## TiSi₂(111) surface reaction SiHCl₃* → SiHCl₂* + Cl* (C54 structure, Si-terminated slab, 13.2 at./nm² of preadsorbed F), surface cell area 1.36 nm²
RPBE//rev-vdW-DF2 results
remark: the surface itself rearranges; the layer rearranges into a lower form than its reference; counts from the reactant's rearranged layer; the search may have missed a lower arrangement of the layer; may include a further rebuilding of the surface; the layer is metastable; further bonds break past the saddle; the reactant is unbound in this method, so this means little
energy barrier for the surface reaction from the adsorbed initial state: 3.18 eV

## reaction Al(CH₃)₂Cl* → Al(CH₃)Cl* + CH₃* on Al/Sc-terminated Al₃Sc(111) precovered with 5.2 I per nm², surface cell area 1.16 nm²
RPBE//rev-vdW-DF2 results
remark: the layer rearranges into a higher form than its reference, and a lower one may exist; the reactant is unbound in this method, so this means little
energy barrier for the surface reaction from the adsorbed initial state: 1.34 eV

## reaction HfCp(NH)Cl3* → HfCp(NH)Cl2* + Cl* on Hf/N-terminated HfN(100)
rev-vdW-DF2 results
remark: this method missed its lab check; the saddle has no imaginary mode on a rigid slab
energy barrier for the surface reaction from the adsorbed initial state: 0.59 eV

## CH₃CH(CH₃)NCHCNCH(CH₃)CH₃(ads) → CH₃CH(CH₃)NCHCNC(CH₃)CH₃(ads) + H(ads) on CoSi₂(110) with mixed Co/Si termination
optB88-vdW//rev-vdW-DF2 results
remark: the same calculation in rev-vdW-DF2 missed its lab check
energy barrier for the surface reaction from the adsorbed initial state: 1.14 eV

## the reaction N2H4* → 2 NH2* on Ru(10-15) precovered with 2.2 tmm per nm², 1.35 nm² cell, tmm: trimethylenemethane
optB88-vdW//rev-vdW-DF2 results
remark: the same calculation in rev-vdW-DF2 missed its lab check on clean surfaces' barriers; the layer rearranges into a lower form than its reference; the layer has a lower arrangement that the search missed; counts from the reactant's rearranged layer; the search may have missed a lower arrangement of the layer
energy barrier for the surface reaction from the adsorbed initial state: 0.46 eV

## reaction Ni(CH2CHCH2)(Cp)* → Ni(Cp)* + CH2CHCH2* on Ni-terminated δ-Ni2Si(100) (axes b < a < c) precovered with 13.4 Si per nm², surface cell area 1.05 nm²
rev-vdW-DF2 results
remark: this method missed its lab check on clean surfaces' barriers; the surface itself rearranges
energy barrier for the surface reaction from the adsorbed initial state: 0.11 eV
Ea,app (from the gas-phase reactant): -2.16 eV

## the reaction NH3* → NH2* + H* on Ir(111) precovered with 7.8 CO per nm², 1.03 nm² cell
RPBE//rev-vdW-DF2 results
remark: the layer rearranges into a higher form than its reference, and a lower one may exist
energy barrier for the surface reaction from the adsorbed initial state: 1.50 eV
activation barrier for the back reaction starting from separately adsorbed products: 0.96 eV
Ea,app (from the gas-phase reactant): 1.42 eV
difference in gas-referenced transition-state energy between the covered and clean surfaces (covered − clean): 0.78 eV

## reaction CoCp(CO)2* → Co(cyclo[CCHCHCHCH])(CO)2* + H* on Co/Si-terminated CoSi(100) precovered with 5.1 CH3 per nm², surface cell area 1.56 nm²
RPBE//rev-vdW-DF2 results
remark: the reactant is unbound in this method, so this means little
energy barrier for the surface reaction from the adsorbed initial state: 0.42 eV